the elementary step Pt(CH3)2(CO)2* + H* → Pt(CH3)(CO)2* + CH4* on Pt(111) was studied in RPBE//rev-vdW-DF2, where its energy barrier measured from the isolated adsorbed reactants equals 0.86 eV.
Within RPBE//rev-vdW-DF2, the reaction of adsorbed Si3H8 with adsorbed F to give adsorbed SiH3SiH2SiH2 and HF on the Si-terminated hexagonal MoSi2(10-11) surface (remark: the surface itself rearranges) is found to have an energy barrier measured from the isolated adsorbed reactants of 1.83 eV.
the reaction of adsorbed IrCl(CO)3 with adsorbed O to give adsorbed IrCl(CO)2 and adsorbed CO2 on Ir(111) pre-covered with 7.8 O atoms per nm² (1.03 nm² surface supercell) was studied in r²SCAN+rVV10//rev-vdW-DF2 (remark: the same calculation in rev-vdW-DF2 missed its lab check on clean surfaces' barriers; the barrier may be too high, as the path starts above the reactants' lowest state; the layer rearranges into a higher form than its reference, and a lower one may exist; the barrier may be too low, as DFT didn't follow the whole path; a lower path may have been missed; DFT didn't follow the whole path), where its energy barrier measured from the isolated adsorbed reactants equals 1.25 eV.
the reaction TiCp2* + H* → Ti(Cp)* + CpH* on Si-terminated TiSi(210) (axes b < c < a) was studied in r²SCAN+rVV10//rev-vdW-DF2 (remark: the same calculation in rev-vdW-DF2 missed its lab check; the surface itself rearranges; the path may rise further; a lower minimum lies just before the saddle; only an estimate, as no saddle converged), where its energy barrier measured from the isolated adsorbed reactants equals 1.65 eV.
Within optB88-vdW//rev-vdW-DF2, Ni(tmeda)Cl2* + Al(C2H5)2* → Ni(tmeda)Cl* + Al(C2H5)2Cl* on Al-terminated Ni2Al3(10-11) (tmeda: tetramethylethylenediamine) (remark: the same calculation in rev-vdW-DF2 missed its lab check) is found to have an energy barrier measured from the isolated adsorbed reactants of 0.64 eV.
the reaction ScCp2Cl* + H* → ScCp2* + HCl* on Al/Sc-terminated Al3Sc(111) precovered with 10.3 H per nm² (2.03 nm² surface supercell) was studied in rev-vdW-DF2 (remark: this method missed its lab check on clean surfaces' barriers; the saddle has no imaginary mode on a rigid slab), where its energy barrier measured from the isolated adsorbed reactants equals 1.78 eV.
Within r²SCAN+rVV10//rev-vdW-DF2, the reaction MoH2Cp2* + O* → MoH2(cyclo[CCHCHCHCH])(Cp)* + OH* on Mo(110) precovered with 6.8 O per nm² (1.75 nm² cell) (remark: the same calculation in rev-vdW-DF2 missed its lab check on clean surfaces' barriers; an adsorbate's ring lies on the surface, and has nearly left its metal) is found to have an energy barrier measured from the isolated adsorbed reactants of 1.62 eV.
Within optB88-vdW//rev-vdW-DF2, the reaction Ru(hfac)2(CO)2* + O* → Ru(CF3C(O)CC(CF3)O)(hfac)(CO)2* + OH* on Ru(0001) precovered with 5.0 O per nm² (1.59 nm² cell, hfac: hexafluoroacetylacetonate) (remark: the same calculation in rev-vdW-DF2 missed its lab check on clean surfaces' barriers) is found to have an energy barrier measured from the isolated adsorbed reactants of 1.99 eV.
Within RPBE//rev-vdW-DF2, the reaction Rh(cod)(Cp)* + H* → Rh(cod)* + CpH* on Rh(111) precovered with 10.2 H per nm² (1.57 nm² cell, cod: 1,5-cyclooctadiene) (remark: a lower path may have been missed; only an estimate, as no saddle converged) is found to have an energy barrier measured from the isolated adsorbed reactants of 0.67 eV.
the reaction Al(CH3)* + H* → Al* + CH4* on Al-terminated D023-ZrAl3(110) was studied in r²SCAN+rVV10//rev-vdW-DF2 (remark: the same calculation in rev-vdW-DF2 missed its lab check), where its energy barrier measured from the isolated adsorbed reactants equals 2.04 eV.
Within optB88-vdW//rev-vdW-DF2, Ta(NH)I3* + H* → Ta(NH)I2* + HI* on the N-terminated ε-TaN(10-11) surface (remark: the same calculation in rev-vdW-DF2 missed its lab check; a pose with a barely broken bond is lower; the barrier may be far too high, as the path may not begin at the reactant's lowest pose) is found to have an energy barrier measured from the isolated adsorbed reactants of 2.59 eV.
the formation of TiF3* and SiF* from TiF4* and Si* on the Si/Ti-terminated Ti5Si3 (0001) facet was studied in rev-vdW-DF2 (remark: this method missed its lab check; the program warned about an electronic state; a lower path, on which other bonds change too, may exist), where its energy barrier measured from the isolated adsorbed reactants equals 1.35 eV.
the reaction NH3* + I* → NH2* + HI* on Ni/Si-terminated NiSi(010) (axes b < a < c) was studied in RPBE//rev-vdW-DF2, where its energy barrier measured from the isolated adsorbed reactants equals 1.47 eV.
Within optB88-vdW//rev-vdW-DF2, the reaction AlI3* + CuI* → AlI4* + Cu* on Al/Cu-terminated θ-CuAl2(101) (remark: the same calculation in rev-vdW-DF2 missed its lab check; further bonds break past the saddle; the top lies below the separated reactants or products) is found to have an energy barrier measured from the isolated adsorbed reactants of 0.46 eV.
Al(CH3CH(CH2)CH3)2* + CuCl* → Al(CH3CH(CH2)CH3)2Cl* + Cu* on Al/Cu-terminated η2-CuAl(001), axes b < c < a was studied in r²SCAN+rVV10//rev-vdW-DF2 (remark: the same calculation in rev-vdW-DF2 missed its lab check), where its energy barrier measured from the isolated adsorbed reactants equals 0.33 eV.
the reaction MoBr4* + H* → MoBr3* + HBr* on Si-terminated Mo5Si3(110) was studied in rev-vdW-DF2 (remark: this method missed its lab check; the path's real top is probably higher; only an estimate, as no saddle converged), where its energy barrier measured from the isolated adsorbed reactants equals 2.68 eV.